DFT (PBEsol) run on monoclinic BiAuTe₂O₈ (P2) (remark: doubtful: the cell's symmetry or starting geometry may have kept it from a lower structure) finished: electron band mass = 0.69 m_e